HSE run on 3C-GaP, silicon–vacancy complex (Si_Ga–V_Ga), charge -1, spin 1/2, about C1 symmetry, nucleus: P with 3 Ga at 2.31 to 2.33 Å, 3.63 Å from the atom with the most spin (remark: rough, as it's sensitive to the k-mesh; the isotropic part lacks core polarization) finished: isotropic ³¹P hyperfine coupling constant = 39.8 MHz, b(³¹P) (A∥ = a + 2b) = 6.16 MHz
r2SCAN on HSE06 geometries run on zinc-blende InP (F-43m), Pt on In's site, charge +1, spin 1, about Cs symmetry, nucleus: P with 1 Pt at 2.35 Å and 3 In at 2.59 to 2.63 Å, 2.35 Å from the atom with the most spin, mean of 2 alike (remark: the ground state is unsure; the isotropic part lacks core polarization) finished: isotropic ³¹P hyperfine coupling constant = 91.9 MHz, b(³¹P) (A∥ = a + 2b) = 23.5 MHz